First-principles data

AM05 run on platinum silicide Pt3Si (I4/mcm, no. 140) finished: D(E) averaged from about 0.4 eV below to about 0.4 eV above E_F = 0.395 states/eV per atom
vdW-DF2 run on La6SbBiAs4 (C2, no. 5) finished: D(E) averaged from about 0.4 eV below to about 0.4 eV above E_F = 0.185 states/eV per atom
BEEF-vdW run on Y-Cd-Al-Ga compound Y2Cd2AlGa (Amm2, no. 38) finished: D(E) averaged from about 0.4 eV below to about 0.4 eV above E_F = 0.589 states/eV per atom
r2SCAN meta-GGA run on CaNb6Sn6 (P6/mmm), In substituting for Sn (site 1 of 3), 1 in 12 finished: D(E) averaged from about 0.4 eV below to about 0.4 eV above E_F = 0.533 states/eV per atom
GGA-PBEsol run on Si3C (Cmcm, no. 63), Vac_{C}^{0}, 32-atom cell finished: D(E) averaged from about 0.4 eV below to about 0.4 eV above E_F = 0.165 states/eV per atom
HSE06 hybrid DFT run on tantalum palladium selenide Ta2PdSe6 (C2/m, no. 12), Vac_{Ta}^{0}, 27-atom cell finished: D(E) averaged from about 0.4 eV below to about 0.4 eV above E_F = 0.160 states/eV per atom
r2SCAN meta-GGA run on niobium oxide Nb4O5 (P4_2/nmc, no. 137), vanadium-on-Nb substitution, 1 in 16 finished: D(E) averaged from about 0.4 eV below to about 0.4 eV above E_F = 0.313 states/eV per atom
r2SCAN+SOC run on Ti3AlC2 (titanium aluminium carbide 312) (P6_3/mmc, no. 194), Mg_{Ti} (6-fold site), 1 in 24 finished: D(E) averaged from about 0.4 eV below to about 0.4 eV above E_F = 0.291 states/eV per atom
r2SCAN-L run on Ta-W-Mo compound TaW2Mo3 (P4/mmm, no. 123), Sn_{Ta}, 1 in 4 finished: D(E) averaged from about 0.4 eV below to about 0.4 eV above E_F = 0.551 states/eV per atom
rSCAN run on ytterbium zinc arsenide YbZn2As2 (P-3m1, no. 164), Vac_{As}^{0}, 30-atom cell (remark: doubtful) finished: D(E) averaged from about 0.4 eV below to about 0.4 eV above E_F = 0.153 states/eV per atom
HSE06 hybrid DFT run on Ca-Y-Cu compound CaY2Cu (P4/mmm, no. 123), Zn_{Cu}, 1 in 8 finished: D(E) averaged from about 0.4 eV below to about 0.4 eV above E_F = 0.766 states/eV per atom
GGA-PBEsol run on CaIr2Zn4 (I4/mmm), neutral Ca vacancy, 28-atom cell finished: D(E) averaged from about 0.4 eV below to about 0.4 eV above E_F = 0.549 states/eV per atom
GGA-PBEsol run on Nb5CrCN5 (Pm) (remark: not the ground state) finished: D(E) averaged from about 0.4 eV below to about 0.4 eV above E_F = 0.437 states/eV per atom, near-E_F spin polarization = 7.49 %, highest spin moment of any atom = 2.444 μB
r2SCAN+SOC run on CaMg2Pt (Pnma), In substituting for Mg, 1 in 16 finished: D(E) averaged from about 0.4 eV below to about 0.4 eV above E_F = 0.445 states/eV per atom
MVS run on Y8PtSe3S4 (R-3m) finished: D(E) averaged from about 0.4 eV below to about 0.4 eV above E_F = 0.437 states/eV per atom
r2SCAN meta-GGA run on Zr-Ag-Zn compound Zr3AgZn2 (P4/mmm, no. 123), Vac_{Zn}^{0}, 24-atom cell finished: D(E) averaged from about 0.4 eV below to about 0.4 eV above E_F = 0.809 states/eV per atom
r2SCAN+SOC run on Ta-Nb-Mo compound Ta4NbMo3 (Pmmm, no. 47), Ta_{Nb}^{0}, 32-atom cell finished: D(E) averaged from about 0.4 eV below to about 0.4 eV above E_F = 0.900 states/eV per atom
HSE06 hybrid DFT run on Nb2Zr3CN4 (Cm, no. 8), C_{N}^{0} (site 1 of 4), 30-atom cell finished: D(E) averaged from about 0.4 eV below to about 0.4 eV above E_F = 0.298 states/eV per atom
GGA-PBEsol run on V2WSi6 (C222), neutral W vacancy, 36-atom cell finished: D(E) averaged from about 0.4 eV below to about 0.4 eV above E_F = 0.408 states/eV per atom
GGA-PBEsol run on Y-Au-Bi compound YAuBi2 (C2/m, no. 12) finished: D(E) averaged from about 0.4 eV below to about 0.4 eV above E_F = 0.437 states/eV per atom
GGA-PBEsol run on Zr-Zn-Ga compound Zr4ZnGa (I422, no. 97) finished: D(E) averaged from about 0.4 eV below to about 0.4 eV above E_F = 0.972 states/eV per atom
OFR2 run on Hf-Nb-Al compound Hf3NbAl8 (Cm, no. 8), Zn_{Al} (site 2 of 4), 1 in 24 finished: D(E) averaged from about 0.4 eV below to about 0.4 eV above E_F = 0.378 states/eV per atom
r2SCAN meta-GGA run on Ru2PtGa4 (I4/mmm), neutral Ru-on-Ga antisite, 28-atom cell finished: D(E) averaged from about 0.4 eV below to about 0.4 eV above E_F = 0.492 states/eV per atom
r2SCAN meta-GGA run on Pt-Cu-Al compound PtCuAl6 (Pmmm, no. 47) finished: D(E) averaged from about 0.4 eV below to about 0.4 eV above E_F = 0.336 states/eV per atom